Calculated properties

Formula; System; Method; Remark; Thermochemical threshold energy at 0 K [eV]
gas-phase dissociative ionization e⁻ + InMe2(NH3) → InMe(NH3)⁺ + CH3 + 2 e⁻; -; PBE0-D3(BJ)//ωB97X-D3(BJ); not checked against measurements; 7.74
the gas-phase dissociative ionization e⁻ + NbF → Nb + F⁺ + 2 e⁻; -; B2GP-PLYP-D3(BJ)//ωB97X-D3(BJ); not checked against measurements; 23.26
the gas-phase ion-pair formation e⁻ + CF3CH2OH → CF3CHOH⁺ + H⁻ + e⁻; parent molecule: 2,2,2-trifluoroethanol; CCSD(T)//ωB97X-D3(BJ); not checked against measurements; 11.57
reaction AsH(CH=CH2)(g) + e⁻ → AsH(g) + C₂H₃⁻(g); -; B2GP-PLYP-D3(BJ)//ωB97X-D3(BJ); not checked against measurements; 2.38
gas-phase dissociative ionization e⁻ + WF5(NHtBu) → WF5⁺ + NHtBu + 2 e⁻; -; r²SCAN-D4//ωB97X-D3(BJ); not checked against measurements; 12.12
dipolar dissociation (DD) channel e⁻ + YH₂ → H⁻ + [YH]⁺ + e⁻ (gas phase); -; ωB97M-V//ωB97X-D3(BJ); not checked against measurements; 8.16
gas-phase dissociative electron attachment e⁻ + ZnEt(vinyl) → ZnEt + C2H3⁻; -; CCSD(T)//ωB97X-D3(BJ); not checked against measurements; 2.85
gas-phase negative ion formation via e⁻ + CHF₂CN → CF₂CN + H⁻; parent molecule: difluoroacetonitrile; B2GP-PLYP-D3(BJ)//ωB97X-D3(BJ); not checked against measurements; 3.55
electron-induced ion-pair dissociation of gaseous HCNH into CH⁺ and NH⁻; parent molecule: iminomethyl radical; r²SCAN-D4//ωB97X-D3(BJ); not checked against measurements; 17.78
gas-phase reaction e + Au(CO) → CO⁺ + Au + 2e; -; r²SCAN-D4//ωB97X-D3(BJ); not checked against measurements; 14.93
dipolar dissociation (DD) channel e⁻ + CHFClI → F⁻ + [CHClI]⁺ + e⁻ (gas phase); -; r²SCAN-D4//ωB97X-D3(BJ); not checked against measurements; 9.16
the gas-phase dissociative ionization e⁻ + Nb(O)Me3 → NbMe3 + O⁺ + 2 e⁻; -; ωB97M-V//ωB97X-D3(BJ); not checked against measurements; 21.74